Calculated properties

compound & space group & method & computed band gap [eV] \\
\hline
Y2PdAu3Ga4 & P-4m2 & v2-sregTM & 0.00 \\